First-principles data

* LaTe₂S (Cmcm): GGA-PBEsol plasma frequency spread Δωp (max − min) 7.65 eV